Computed values

[DFT-LDA] trigonal Zr4S3Se5 (space group P3m1) (remark: doubtful): density of states N(E) averaged over approximately EF ± 0.4 eV = 0.308 states/eV per atom
[DFT (PBE)] KLiAu2S2 (space group Amm2): lattice constant a = 6.445 Å, cell length b = 5.869 Å, cell parameter along the c axis = 8.444 Å, crystal density = 5.242 g/cm³, ⟨dNN⟩ = 2.513 Å, shortest bond length from K to its first coordination sphere = 3.050 Å
[vdW-DF] monoclinic Hf2MoS3Te3 (space group Cm): formation enthalpy = -1.02 eV per atom
[r2SCAN meta-GGA] NiCuAl (space group F-43m), on the lattice of PtCuAl: magnetic moment per atom = 0.00 μB/atom
[PW91] hexagonal Ni3AgCuIn (space group P-6m2), external pressure of 5 GPa: density of states N(E) averaged over approximately EF ± 0.2 eV = 0.611 states/eV per atom
[DFT-LDA] tetragonal AlBP2 (space group P-4m2): calculated Eg^dir = 0.554 eV
[DFT (PBEsol)] B2 ScAl (space group Pm-3m) (remark: without LO-TO splitting): ω_max(Γ) = 290 cm-1
[PET-OMAD-S (machine-learned potential)] Ti2WAl5 (space group Pmm2): formation enthalpy = -0.27 eV per atom
[PET-MAD-S 1.6 (machine-learned potential)] trigonal InAlN2 (space group P3m1): V/N = 12.9 Å³/atom
[DFT-LDA] tetragonal Sr2TiNbO6 (space group P4/mmm): lowest zone-center optical phonon frequency (negative if imaginary) = -93.50 cm-1
[DFT-LDA] Ga-II (space group I-43d), under uniaxial strain of +1.5% in the [110] direction: density of states N(E) averaged over approximately EF ± 0.2 eV = 0.435 states/eV per atom
[DFT (PBEsol)] B2 MnPd (space group Pm-3m), +1% (001) biaxial strain (remark: doubtful: the cells may differ in a second way, such as a distortion that only some of them made, so their differences needn't come from the stated change): maximum atom-resolved spin moment = 3.756 μ_B; vs expt.: unstrained MnPd (P4/mmm): ordered moment 4.4 μB (for Mn, neutron diffraction)
[PET-OMat-S+D3(BJ) (machine-learned potential)] monoclinic Zn2SnGeN4 (space group Pc): bulk modulus B0 = 154 GPa
[DFT-LDA] monoclinic Ta3Nb2P5 (space group Cm): density of states N(E) averaged over approximately EF ± 0.2 eV = 0.169 states/eV per atom
[r2SCAN meta-GGA] rhombohedral In3Pb2Se2 (space group R-3m): crystal density = 7.792 g/cm³, ⟨dNN⟩ = 3.093 Å, lattice constant a = 6.406 Å, cell parameter along the c axis = 16.49 Å, average In-site bond length (2 nearest neighbors) = 3.055 Å
[DFT (PBE)] hcp Lu, uniaxially strained by -2.25% along [0001], zero transverse strain: density of states N(E) averaged over approximately EF ± 0.2 eV = 1.635 states/eV per atom, Fermi velocity averaged over the Fermi surface = 3.150 10⁵ m/s, tension-positive uniaxial stress = -2.257 GPa